crystal & symmetry & case & method & remark & work function [eV] \\
\hline
TiPt$_2$Al & - & (110) slab, thickness of about 8 Å, with substitution of the outermost Al by Ga & HSE12s & doubtful & 4.4 \\
W2MoGe2Si4 & I4mm & (110) surface, 6.9 Å film & r²SCAN+SOC & - & 4.3 \\
Mg$_2$ScSn$_3$ & - & (100) slab, approximately 9 Å in thickness, {110}-oriented in the parent tetragonal frame, indium in place of the outermost magnesium & HISS & - & 4.1 \\
Hf$_5$C$_4$N & I4/m & (001) surface, film 9.2 angstroms in thickness & optPBE-vdW & - & 3.7 \\
Ca2AuGa & Fm-3m & (110) surface, 7.6 Å film & r2SCAN meta-GGA & - & 3.3 \\
UCuBi2 & P4/nmm & (100) surface, 4.5 Å film & r2SCAN meta-GGA & not the ground state & 4.2 \\
CoCuInBi & Pmc2$_1$ & (010) surface, film 16.4 angstroms in thickness & DFT (PBEsol) & - & 4.3 \\
Ta2WMo2S10 & - & sheet & r2SCAN meta-GGA & - & 6.0 \\